First-principles data

[r2SCAN+rVV10] an amorphous solid of 35.0% As, 65.0% Se by atoms (remark: a learned potential made the glass): harmonic cV at 500 K = 0.316 J g⁻¹ K⁻¹, harmonic cV at 600 K = 0.317 J g⁻¹ K⁻¹